DFT results

With r²SCAN+rVV10, we obtain for β-vanadium pentoxide a lowest optical vibration at Γ of 100 cm⁻¹, a highest vibration at Γ, with the longitudinal shift of 1123 cm⁻¹ and a least principal static permittivity of 6.03. With r²SCAN+rVV10, we obtain for α-B2O3 [P3121] a lowest optical vibration at Γ of 128 cm⁻¹ and a highest vibration at Γ, with the longitudinal shift of 1591 cm⁻¹. With r²SCAN+rVV10, we obtain for OsRuGe3 [#116] a lowest optical vibration at Γ of -18 cm⁻¹ and a highest vibration at Γ, with the longitudinal shift of 354 cm⁻¹. With r²SCAN+rVV10, we obtain for Na2O2 [Immm] a lowest optical vibration at Γ of 215 cm⁻¹ and a highest vibration at Γ, with the longitudinal shift of 858 cm⁻¹. Calculations on β-bismuth monoiodide with r²SCAN+rVV10 yield a lowest optical vibration at Γ of 22 cm⁻¹, a highest vibration at Γ, with the longitudinal shift of 136 cm⁻¹ and a mean frequency of the polar vibrations of 63 cm⁻¹. With r²SCAN+rVV10, we obtain for BiAuRb2 [#63] a lowest optical vibration at Γ of 28 cm⁻¹ and a highest vibration at Γ, with the longitudinal shift of 155 cm⁻¹. With r²SCAN+rVV10, we obtain for rubidium tetrathiotungstate (Rb2WS4) [#62] a lowest optical vibration at Γ of 25 cm⁻¹ and a highest vibration at Γ, with the longitudinal shift of 499 cm⁻¹. Calculations on thallium lead iodide (TlPbI3) [#63] with r²SCAN+rVV10 yield a lowest optical vibration at Γ of 14 cm⁻¹, a highest vibration at Γ, with the longitudinal shift of 119 cm⁻¹ and a mean frequency of the polar vibrations of 46 cm⁻¹.